W3MoS6O2 (Cm) by r²SCAN (remark: doubtful: it includes the strain energy of another functional's geometry) => E_mix (ref. W3MoS8 and W3MoO8, both Imm2) 56.20 meV per atom